DFT results

silicon (Si) (Fd-3m), ordered alloy with Ge substituting for 1 of 2 Si atoms, neutral SiGe cell of symmetry F-43m, in shear on (111) along [11-2], other stresses relaxed by DFT (r2SCAN) -> length of the most stretched Si–Ge bond at 38.5% shear strain 2.480 Å
reaction Ru(PF3)5(g) + 15/2 N2H4(g) → Ru(s) + 15/2 N2(g) + 5 PH3(g) + 15 HF(g) by rev-vdW-DF2 (remark: this method missed its lab check, putting depositions too far uphill) -> electronic energy of reaction 7.72 eV, ΔG at 200 °C with each gas at 1 bar -8.24 eV, ΔG at 300 °C with each gas at 1 bar -11.00 eV, ΔG at 400 °C with each gas at 1 bar -13.79 eV
gas-phase reaction Ni(PMe3)3 → Ni(PMe3)2 + PMe3 by ωB97M(2)//PBE0-D3(BJ) (remark: this method missed its lab check) -> bond dissociation enthalpy, ΔH_298 167.6 kJ/mol
Al2O3(0001) (α phase, clean surface), etch step PF3(g) → F (on 1 Al) + PF2 (on 1 Al and 1 O) (PF3 breaking its P-F bond), 1.37 nm² cell by transition-state theory on RPBE//r2SCAN+rVV10 (remark: not checked against measurements) -> log10 of the rate of passage through the TS in s⁻¹ per free site from the gas-phase reactant at 1 Torr and 250 °C -3.2, log10 of the rate of passage through the TS in s⁻¹ per free site from the gas-phase reactant at 1 Torr and 600 °C -1.5
copper (Cu) (Fm-3m), solute element Mo at the (111)-oriented free surface, unreconstructed, with the B step (close-packed, with a triangular microfacet), on the vicinal (332) surface with terraces 11.7 Å wide, one Mo per 7.6 Å of step, relative to Mo in place of a top-layer Cu atom in the terrace's middle by RPBE on rescaled PBEsol geometries (remark: not checked against measurements; relaxed with another moment than this method's) -> site energy for substitution of a step-edge Cu atom 0.31 eV, site energy for substitution of a top-layer Cu atom at the foot of the step -0.35 eV, site energy as a step-attached adatom (extra Cu atom referenced to the bulk) 0.85 eV, site energy as a terrace adatom (extra Cu atom referenced to the bulk) 1.51 eV
amorphous InGaZnO4 of low density (5.24 g/cm³), In atom (neighbours O at 2.02, 2.08, 2.12 and 2.15 Å; nearest metal Zn at 3.28 Å; 6.05 Å from the defect) at an O vacancy (charge +1; the missing O was bonded to 1 In, 1 Ga and 1 Zn; nearest metals In at 1.8 Å, Zn at 2.1 Å, Ga at 2.8 Å, In at 3.0 Å and Ga at 3.3 Å) by HSE06 on r2SCAN geometries (remark: a learned potential made the glass; this form is never the stable one in HSE06) -> s-orbital spin population in the atom's PAW sphere 0.001 electrons, p component of the local spin magnetization in the PAW sphere 0.000 electrons, atomic d spin population ρd within the PAW radius 0.000 electrons
gaseous ZrCl4(py), name: tetrachloro(pyridine)zirconium by ωB97M-V//ωB97X-D3(BJ) (remark: not checked against measurements) -> vertical ionization energy 10.46 eV, adiabatic ionization energy 9.54 eV, vertical first electron affinity 0.95 eV, adiabatic electron affinity 1.44 eV, vertical detachment energy of the anion 2.18 eV
amorphous In-Ga-Zn-O (In:Ga:Zn = 1:1:2), O atom (bonded to 1 In, 1 Ga and 1 Zn; 3.16 Å from the defect) at interstitial H (charge -1; as a hydroxyl; nearest metals In at 2.5 Å, In at 2.6 Å, In at 2.8 Å, Zn at 2.8 Å and Ga at 3.0 Å) by DFT (r2SCAN) (remark: such values missed their lab check; a learned potential made the glass; metals trap two of the electrons, and in HSE06 such forms are almost never as stable as charge +1; includes a lasting rearrangement of the glass) -> ¹⁷O quadrupolar coupling constant C_Q 4.89 MHz, η (EFG) 0.56
the reaction Si3H8* → SiH3SiH2SiH2* + H* on Si-terminated tetragonal MoSi2(112) by optB88-vdW//rev-vdW-DF2 (remark: not checked against measurements) -> reaction energy E_rxn, non-interacting separate adsorbates -1.14 eV
dissociative ionization of gas-phase HfCl3 by electron impact to give HfCl2⁺ + Cl + 2e⁻ by B2GP-PLYP-D3(BJ)//ωB97X-D3(BJ) (remark: not checked against measurements) -> thermodynamic energy threshold E_thr at 0 K 12.68 eV
beta-silicon nitride (P6_3/m), aluminum hopping between interstitial positions, path: the lowest for long-range travel along one line, charge +3 by DFT (r2SCAN) (remark: not checked against measurements) -> E_mig 0.24 eV, pressure derivative of the migration barrier, dE_m/dP 0.8 Å3, dE_m/dε for in-plane biaxial strain, (001) plane (ε > 0 in tension) -43 meV/%, strain sensitivity of the diffusion (migration) barrier, ∂Em/∂ε, uniaxial stress along [100], tension positive -13 meV/%
formation of AlI2* and I* from AlI3* on the Al/Ni-terminated NiAl(110) slab with Al preadsorbed at an areal density of 12.8 nm⁻², 0.94 nm² cell by r2SCAN+rVV10//rev-vdW-DF2 (remark: the same calculation in rev-vdW-DF2 missed its lab check on clean surfaces' barriers) -> ETS − EIS, with the adsorbed reactant as initial state 0.33 eV, TS energy vs. gas-phase reactant -1.48 eV
stack of HfO2 (monoclinic, (010) orientation) between TiN(001) electrodes with its oxygen content raised by 3.7 atoms/nm², F on N's site (in the electrode's outer plane; nearest its centre are F at 0.0 Å, Ti at 2.2 Å and Ti at 2.3 Å) in a stack by PBEsol on r2SCAN geometries (remark: atoms' shifts narrowly missed their lab check; one small model of the interface) -> initial-state contribution to the defect-induced Ti 2p binding-energy shift of an atom 2.2 Å from the defect's center -0.01 eV, defect-induced initial-state Ti 2p binding-energy shift averaged over 4 atoms 2.3 Å from the defect center -0.19 eV, defect-induced initial-state O 1s binding-energy shift averaged over 2 atoms 2.9 Å from the defect center 0.04 eV, mean initial-state N 1s core-level shift (CLS) in binding energy due to the defect for 2 atoms at 2.9 Å from its centre (lower in value of 2 inequivalent sets there) -0.12 eV, defect-induced N 1s XPS binding energy shift in the initial-state approximation, averaged over the 3 atoms forming the higher-valued of 2 sets located 2.9 Å from the center of the defect 0.03 eV, defect-induced ΔEB(N 1s) (initial state, one atom 3.0 Å from the defect center, lower of 2 distinct values there) -0.03 eV
As substituting for Si at the (111) twin boundary in MnP-type NiSi, one solute atom per 1.14 nm² by DFT (r2SCAN) (remark: not checked against measurements; the cut leaves faces that lie above the crystal's plain ones) -> Rice-Wang strengthening energy per solute atom (positive = strengthening, negative = embrittling), solute in its most stable site on either fracture surface -1.09 eV, W_sep(segregated) − W_sep(clean), solute at the lowest-energy site on either fracture surface -0.15 J/m2, energy to transfer the solute from a substitutional site in bulk NiSi to its most stable site on either fracture surface -1.40 eV
gas-phase dissociative ionization e⁻ + VMe → V + CH3⁺ + 2 e⁻ by PBE0-D3(BJ)//ωB97X-D3(BJ) (remark: not checked against measurements; a ground state's spin is unsure) -> thermodynamic energy threshold E_thr at 0 K 12.62 eV
gaseous MoCl3(PMe3), name: trichloro(trimethylphosphine)molybdenum by ωB97M-V//ωB97X-D3(BJ) -> Mo 4d contribution to the orbital occupied by the extra electron at the optimized anion geometry 70 %, Cl 3p contribution to the orbital occupied by the extra electron at the optimized anion geometry 26 %, excess-electron orbital RMS radius (optimised anion) 1.7 Å